Simulation summary

Ir4Pt6Ni2CuAu3 (space group #1), external pressure of 6 GPa
functional: r2SCAN+SOC
N(E) within ~0.4 eV of EF: 1.012 states/eV per atom

W5Te8 (space group #12), uniaxial strain ∥ [001]: +0.75%
functional: PBEsol
N(E) within ~0.4 eV of EF: 0.570 states/eV per atom
total energy per atom referenced to zero strain: 0.543 meV atom⁻¹
applied uniaxial stress (σ > 0 for tension): 0.941 GPa

CrPt12Zn3 (space group #123)
functional: WC
N(E) within ~0.4 eV of EF: 0.850 states/eV per atom
spin polarization near EF: 15.66 %
highest spin moment of any atom: 2.697 μ_B

Hf6SnBi2 (space group #174)
functional: PBEsol
N(E) within ~0.4 eV of EF: 0.707 states/eV per atom
energy measured from that of the P-62m ordering with an unlike-pair fraction of 50%: 28.98 meV atom⁻¹

Zr3TiSb2As2 (space group #156), P3m1 ordering, 20% unlike pairs
functional: HSE06
N(E) within ~0.4 eV of EF: 0.276 states/eV per atom

SrPbHfNbO6 (space group #129)
functional: v2-sregTM
N(E) within ~0.4 eV of EF: 0.357 states/eV per atom

TaNb5W4Co2 (space group #107), lattice fixed to that of TaNb5W4Mo2
functional: PBEsol
N(E) within ~0.4 eV of EF: 0.863 states/eV per atom
spin polarization near EF: 12.19 %
highest spin moment of any atom: 1.163 μ_B

MnFe6Al5 (space group #65), (001) biaxial strain, ε = -3%
functional: PBEsol
N(E) within ~0.4 eV of EF: 1.194 states/eV per atom
highest spin moment of any atom: 1.686 μ_B
average in-plane normal stress (+ tensile, − compressive): -9.745 GPa

LuSc5SiSe3S2 (space group Cm)
functional: PBEsol
N(E) within ~0.4 eV of EF: 0.430 states/eV per atom

CrAsS2 (space group #12)
functional: PBEsol
remark: doubtful: it relaxed to a cell whose proportions differ from the given one's by over 8%
N(E) within ~0.4 eV of EF: 0.553 states/eV per atom
highest Γ-point phonon frequency of the simulation cell: 351.6 cm-1
highest spin moment of any atom: 2.518 μ_B

MgCu2SiS2TeSe (space group #9)
functional: r2SCAN-L
N(E) within ~0.4 eV of EF: 0.404 states/eV per atom

MnZn4Sn (space group #160), lattice fixed to that of MnCu4Sn
functional: PBEsol
N(E) within ~0.4 eV of EF: 0.619 states/eV per atom
highest spin moment of any atom: 2.889 μ_B

Ti2Al3Ir3 (space group R-3m)
functional: r2SCAN
N(E) within ~0.4 eV of EF: 0.418 states/eV per atom
isotropic shear modulus μ (Hill approximation): 115.0 GPa
VRH-averaged elastic modulus E: 287.3 GPa
elastic stiffness constant C11: 375.1 GPa
elastic stiffness constant C12: 101.6 GPa
elastic stiffness constant C13: 96.44 GPa

CuCoF4 (space group Immm)
functional: LDA
N(E) within ~0.4 eV of EF: 0.989 states/eV per atom
spin polarization near EF: -9.87 %
highest spin moment of any atom: 2.675 μ_B

NdRh6Ge4 (space group P-6m2), at 16 GPa
functional: PBEsol
N(E) within ~0.4 eV of EF: 0.377 states/eV per atom

LaFeN2 (space group P3121)
functional: OFR2
N(E) within ~0.4 eV of EF: 0.593 states/eV per atom
spin polarization near EF: -6.52 %
highest spin moment of any atom: 1.314 μ_B